When MgCd3S4 (R-3m) is calculated with DFT (PBEsol), the incompressibility is 83 GPa. When ZnH2 (Pbcn) is calculated with DFT (PBEsol), the θ$_D$ from elastic constants is 448.6 K.